Simulation summary

Crystal & Space group & Case & Theory & Remark & Electronic density of states near the Fermi level (within about 0.2 eV) [states/eV per atom] \\
\hline
Zr4MoCo & I422 & - & MS2 & - & 1.261 \\
Ni1 P1 W1 & P-62m, hexagonal & -1.2% uniaxial strain along [0001] & rSCAN & - & 0.669 \\
Tl6 Zr1 & Fm-3m, cubic & on the lattice of ZrIn6 & OFR2 & doubtful & 0.434 \\
Al1 In5 Zr4 & P4/mmm, tetragonal & - & r²SCAN & - & 0.540 \\